{"compound": "TbPd2Ge2", "space_group": "I4/mmm", "system": "neutral Tb vacancy, Tb-rich", "method": "r²SCAN", "unrelaxed formation energy [eV]": 4.35, "change of net moment without 4f moments [μB]": 0.0}